HfGeSiN4 (#9); PBEsol; Γ-point frequency of the computational cell's topmost phonon branch 886.2 cm⁻¹; hole effective mass m_h* harmonically averaged over directions 1.453 m₀